Computed values

According to DFT-r2SCAN, TiGe2O6 (C2/c) (at 600 K) has a median phonon mean free path for heat conduction of 1.7 nm, a median velocity of the phonons responsible for heat conduction of 2.5 km/s and a median phonon lifetime (heat-carrying modes) of 0.76 ps. According to r2SCAN+rVV10, BaCa3Te4 (P63/mmc) (at 600 K) has a median phonon mean free path for heat conduction of 10 nm, a median velocity of the phonons responsible for heat conduction of 1.7 km/s and a median phonon lifetime (heat-carrying modes) of 7.1 ps. At the DFT-r2SCAN level, Ti5Si3C (P63/mcm) shows an intraband plasma frequency Ω_p of 3.2 eV, a r.m.s. band velocity at the Fermi level of 0.31 ×10⁶ m/s, a logarithmic average phonon frequency ω_log of 19 meV, a root-mean-square phonon energy ħω_2 weighted by electron–phonon coupling of 27 meV, a product λ⟨ω²⟩ of electron-phonon coupling strength and mean-square phonon energy of 450 meV² and a phonon energy at which the cumulative electron-phonon coupling λ(ω) reaches half its total of 17 meV. At the r2SCAN + spin-orbit coupling level, electrons as charge carriers in BiMg2O6P (Cmcm) shows a Seebeck coefficient α for a doping density of 1e+18/cm³ at room temperature of -608 μV K⁻¹, a Seebeck coefficient α for a doping density of 1e+19/cm³ at room temperature of -409 μV K⁻¹, a Seebeck coefficient α for a doping density of 1e+20/cm³ at room temperature of -213 μV K⁻¹ and a Seebeck coefficient α for a doping density of 1e+21/cm³ at room temperature of -48 μV K⁻¹. At the r2SCAN + spin-orbit coupling level, electrons as charge carriers in SiO2 (Cmc21) shows a maximum power factor per unit relaxation time (PF/τ) at room temperature of 3.2 ×10¹⁰ W/(m K² s), a maximum power factor per unit relaxation time (PF/τ) at 600 K of 8.5 ×10¹⁰ W/(m K² s) and a maximum power factor per unit relaxation time (PF/τ) at 900 K of 13 ×10¹⁰ W/(m K² s). At the r2SCAN + spin-orbit coupling level, electrons in PdGeO4 (C2/m) shows a Seebeck coefficient α for a doping density of 1e+18/cm³ at 900 K of -783 μV K⁻¹, a Seebeck coefficient α for a doping density of 1e+19/cm³ at 900 K of -585 μV K⁻¹, a Seebeck coefficient α for a doping density of 1e+20/cm³ at 900 K of -388 μV K⁻¹ and a Seebeck coefficient α for a doping density of 1e+21/cm³ at 900 K of -206 μV K⁻¹. At the DFT-r2SCAN level, MoLaN3 (R3c) (for T = 300 K) shows a frequency at which the normalised accumulated lattice thermal conductivity for 100 nm crystallites reaches 50% of 82 cm⁻¹ and a frequency at which the normalised accumulated lattice thermal conductivity for 100 nm crystallites reaches 90% of 346 cm⁻¹. At the r2SCAN + spin-orbit coupling level, valence-band holes in TiBi2O5 (Pnma) shows a Seebeck coefficient α for a doping density of 1e+18/cm³ at 600 K of 734 μV K⁻¹, a Seebeck coefficient α for a doping density of 1e+19/cm³ at 600 K of 536 μV K⁻¹, a Seebeck coefficient α for a doping density of 1e+20/cm³ at 600 K of 339 μV K⁻¹ and a Seebeck coefficient α for a doping density of 1e+21/cm³ at 600 K of 151 μV K⁻¹. According to r2SCAN+rVV10 and PBEsol+U, Ga2MnTeSe3 (P1) has a static dielectric constant of 10.7. According to DFT-r2SCAN, K2NiF4-type ZnK2F4 has a mean on-site interatomic force constant (IFC) for K of 44 N/m, a mean on-site interatomic force constant (IFC) for Zn of 192 N/m and a mean on-site interatomic force constant (IFC) for F of 79 N/m. According to r2SCAN+rVV10, MgCsCl3 (P63/mmc) has a cesium phonon band centre of 53 cm⁻¹, a magnesium phonon band centre of 253 cm⁻¹ and a chlorine phonon band centre of 161 cm⁻¹. At the r2SCAN + spin-orbit coupling level, electrons as charge carriers in LaF3 (P63cm) (remark: The electrons are so heavy that they may hop rather than move in bands, which the calculation assumes) shows a Seebeck coefficient α for a doping density of 1e+18/cm³ at 900 K of -934 μV K⁻¹, a Seebeck coefficient α for a doping density of 1e+19/cm³ at 900 K of -736 μV K⁻¹, a Seebeck coefficient α for a doping density of 1e+20/cm³ at 900 K of -537 μV K⁻¹ and a Seebeck coefficient α for a doping density of 1e+21/cm³ at 900 K of -338 μV K⁻¹.